Simulation summary

Formula  System  Functional  Remark  Hf 4f7/2 core ionization energy (relative to the vacuum level of the surface with no adsorbate, calibrated using one experimental peak) [eV]
HfO$_2$(001) (monoclinic, clean surface)  surface Hf atom (bonded to 6 O; 0.9 Å below the adsorbate-free surface's top heavy atom) beside reacted H2S (split into SH (on Hf) and H (on O)), coverage 0.95 × 10¹⁴ cm⁻²  PBEsol ΔSCF on r2SCAN+rVV10 geometries  its lab check passed, but had no case like this; the surface is metastable, as it has a lower form; its calibration, in a metal, may not carry over; other products may be lower; less sure for a transition metal in a compound  21.82